formula	symmetry	theory	result
CoRu₂B₂	P4/mbm	r2SCAN + SOC	mL(Co) with spins along the c direction 0.036 Bohr magnetons; m_orb(Co) for M ∥ a 0.043 Bohr magnetons
Sc₆MnAl₂	P-62m	r2SCAN + SOC	mL(Mn) with spins along the c direction 0.012 Bohr magnetons; m_orb(Mn) for M ∥ a 0.014 Bohr magnetons
Fe₂Pd₈Sn	C2/m	r2SCAN + SOC	m_orb(Fe) for M ∥ b 0.055 Bohr magnetons; iron orbital moment m_orb for the [0.09 0 1] spin direction 0.059 Bohr magnetons
Nb₂Fe₃Pt₄	C2/m	r2SCAN + SOC	niobium orbital moment m_orb for the [0.56 0 1] spin direction -0.014 Bohr magnetons; m_orb(Nb) for M ∥ b -0.011 Bohr magnetons
Ti₄MnRu₃	P4/mmm	r2SCAN + SOC	mL(Mn) with spins along the c direction 0.012 Bohr magnetons; m_orb(Mn) for M ∥ a 0.014 Bohr magnetons
Ni₂Pt₃Au	P4/mmm	r2SCAN + SOC	mL(Ni) with spins along the c direction 0.051 Bohr magnetons; m_orb(Ni) for M ∥ a 0.007 Bohr magnetons
MgFe2Pt9	P4/mmm	r2SCAN + SOC	mL(Fe) with spins along the c direction 0.059 Bohr magnetons; m_orb(Fe) for M ∥ a 0.048 Bohr magnetons
Hf₂Fe₃Pt	P6₃/mmc	r2SCAN + SOC	mL(Hf) with spins along the c direction -0.012 Bohr magnetons; m_orb(Hf) for M ∥ a -0.018 Bohr magnetons
diiron boride	Fddd	r2SCAN + SOC	m_orb(B) for M ∥ b -0.003 Bohr magnetons; m_orb(B) for M ∥ a -0.002 Bohr magnetons
TiPd5Al4	P4/mmm	r2SCAN + SOC	mL(Ti) with spins along the c direction -0.012 Bohr magnetons
Hf₃Zr₃MnBi₂	P-62m	r2SCAN + SOC	mL(Hf) with spins along the c direction -0.013 Bohr magnetons; mL(Mn) with spins along the c direction -0.035 Bohr magnetons; m_orb(Hf) for M ∥ b -0.010 Bohr magnetons
NiPd6Pt2	C2/m	r2SCAN + SOC	nickel orbital moment m_orb for the [−0.95 0 1] spin direction 0.073 Bohr magnetons; platinum orbital moment m_orb for the [−0.95 0 1] spin direction 0.114 Bohr magnetons; m_orb(Ni) for M ∥ b 0.085 Bohr magnetons; m_orb(Pt) for M ∥ b 0.102 Bohr magnetons
CrCo₂InC	P4/mmm	r2SCAN + SOC	mL(Cr) with spins along the c direction -0.005 Bohr magnetons; mL(In) with spins along the c direction -0.002 Bohr magnetons; m_orb(Cr) for M ∥ a 0.008 Bohr magnetons
MgFe4Al8	I4/mmm	r2SCAN + SOC	mL(Fe) with spins along the c direction 0.048 Bohr magnetons; m_orb(Fe) for M ∥ a 0.046 Bohr magnetons
Ti₄Co₃Cu	Pmmm	r2SCAN + SOC	mL(Cu) with spins along the c direction 0.005 Bohr magnetons
NaMnSb	P4/nmm	r2SCAN + SOC	mL(Mn) with spins along the c direction 0.034 Bohr magnetons; m_orb(Mn) for M ∥ a 0.027 Bohr magnetons
YMnGa₂	Cmcm	r2SCAN + SOC	m_orb(Y) for M ∥ a -0.005 Bohr magnetons; m_orb(Mn) for M ∥ a 0.009 Bohr magnetons; mL(Mn) with spins along the c direction 0.010 Bohr magnetons
FePdAu	C2/m	r2SCAN + SOC	m_orb(Fe) for M ∥ b 0.040 Bohr magnetons; iron orbital moment m_orb for the [0.29 0 1] spin direction 0.041 Bohr magnetons; palladium orbital moment m_orb for the [0.29 0 1] spin direction 0.038 Bohr magnetons; gold orbital moment m_orb for the [0.29 0 1] spin direction 0.018 Bohr magnetons
V2CrGe	P42/mmc	r2SCAN + SOC	mL(Cr) with spins along the c direction -0.006 Bohr magnetons; m_orb(Cr) for M ∥ a -0.008 Bohr magnetons
manganese nickel nitride antiperovskite	-	r2SCAN + SOC	mL(Mn) with spins along the c direction 0.011 Bohr magnetons; m_orb(Mn) for M ∥ a 0.009 Bohr magnetons
Cu₃CoS₄	P-43m	r2SCAN + SOC	m_orb(Co) for M ∥ a 0.056 Bohr magnetons; m_orb(S) for M ∥ a 0.005 Bohr magnetons
Fe₆Pd₁₂Pt	R-3	r2SCAN + SOC	mL(Fe) with spins along the c direction 0.051 Bohr magnetons; m_orb(Fe) for M ∥ a 0.059 Bohr magnetons
dicobalt boride	I4/mcm	r2SCAN + SOC	mL(Co) with spins along the c direction 0.041 Bohr magnetons; mL(B) with spins along the c direction -0.002 Bohr magnetons; m_orb(B) for M ∥ a -0.001 Bohr magnetons
MnPt₄CuGa₂	P4/mmm	r2SCAN + SOC	mL(Mn) with spins along the c direction 0.024 Bohr magnetons; m_orb(Mn) for M ∥ a 0.034 Bohr magnetons
MnPtAu₆	C2/m	r2SCAN + SOC	platinum orbital moment m_orb for the [1 0 −0.06] spin direction 0.019 Bohr magnetons
Co2NiRh	I-4m2	r2SCAN + SOC	mL(Rh) with spins along the c direction 0.061 Bohr magnetons; m_orb(Rh) for M ∥ a 0.065 Bohr magnetons
Ca₂Fe₂Ni₁₅	R-3m	r2SCAN + SOC	mL(Ca) with spins along the c direction -0.002 Bohr magnetons; mL(Fe) with spins along the c direction 0.049 Bohr magnetons; m_orb(Ca) for M ∥ a -0.001 Bohr magnetons; m_orb(Fe) for M ∥ a 0.057 Bohr magnetons
Cs₂NaMoCl₆ double perovskite	Fm-3m	r2SCAN + SOC	mL(Cl) with spins along the c direction 0.002 Bohr magnetons; m_orb(Cl) for M ∥ a 0.002 Bohr magnetons
scheelite gadolinium niobate	-	r2SCAN + SOC	mL(Gd) with spins along the c direction 0.015 Bohr magnetons; m_orb(Gd) for M ∥ a 0.014 Bohr magnetons
Fe2CoAl	P4mm	r2SCAN + SOC	Co orbital moment for magnetization along [110] 0.065 Bohr magnetons
Ca122	I4/mmm	r2SCAN + SOC	Fe orbital moment for magnetization along [1 −1 0] 0.068 Bohr magnetons; mL(Fe) with spins along the c direction 0.066 Bohr magnetons
Fe₄Rh₃Ir	Pmmm	r2SCAN + SOC	mL(Ir) with spins along the c direction 0.134 Bohr magnetons; m_orb(Ir) for M ∥ b 0.136 Bohr magnetons